Computed values

| crystal | system | method | remark | result |
|---|---|---|---|---|
| gaseous InH2Cl | name: chlorodihydridoindium | binary-encounter-Bethe (BEB) theory on Hartree-Fock orbitals with an ωB97M-V threshold | not checked against measurements | electron-impact total ionization cross section (TICS) at 100 eV 7.73 Å²; electron-impact total ionization cross section (TICS) at 200 eV 6.18 Å²; electron-impact total ionization cross section (TICS) at 500 eV 3.72 Å²; electron-impact total ionization cross section (TICS) at 1000 eV 2.29 Å² |
| BaTiO3 (perovskite, 8 f.u. cell, 6 Ca in place of Ba) | single SQS cell, stress σ = 0, SG P42mc, pseudocubic setting with a ≤ b ≤ c | DFT-LDA | not checked against measurements; the perovskite cell's tilts and polarity may come from its cation order; the cell is polar, so this may be a frozen ferroelectric's response; includes local shifts around the defects | ionic polarization calculated from formal charges 27.7 μC/cm² |
| slab model of the orthorhombic Pca21 Hf0.5Zr0.5O2 (001) surface (free-standing, 6 cation layers) | polar axis: c, ordering: alternate Hf and Zr planes, cell area: 26 Å², adsorbed per face: 3 H2O/cell, positive-to-negative face transfer: 1 H⁺/cell | r2SCAN+rVV10 | the same calculation in HSE06 missed its lab check; some molecules are loosely bound and turn easily; sensitive to the arrangement of H; the k-mesh can miss a band edge | ionization energy from the bulk VBM at the positive polar surface 6.35 eV; ionization energy from the bulk VBM at the negative polar surface 5.40 eV |
| bare Mo(110) | reaction MoCp2H2 → MoH(C5H5)2* + H* (MoCp2H2 = bis(cyclopentadienyl)dihydridomolybdenum) at a full inhibitor layer of (dimethylamino)trimethylsilane (bound by SiMe3(NMe2) → SiC5H14N* + ½ H2; 2.0 per nm²), less one molecule per cell,, 1.54 nm² cell, gas at 10 Pa | transition-state theory on r2SCAN+rVV10 | not checked against measurements; from a constrained structure, not a true saddle; the true top may be higher; with estimated vibrations | log10 of the backward rate constant (s⁻¹) at 250 °C 8.3; decadic logarithm of the reaction probability per incident molecule at 250 °C 0.0 |